Simulation summary

* P on Si's site with added H near the interface of SiO2 on Si(001), 7.8 Å into the Si from interface 1: HSE06 (remark: one site in one model; the passivant doesn't stay bonded at the defect; not checked against measurements) BE w.r.t. interstitial H at 7.1 Å into Si (BE > 0 if bound, EF = E_VBM of Si) -0.39 eV, binding energy relative to interstitial H at a depth of 7.1 Å in the Si (positive if bound) with the Fermi level at Si midgap 0.24 eV, binding energy EB in the n-type limit (EF at the Si CBM, reference: H interstitial 7.1 Å into the Si, positive means bound) 0.70 eV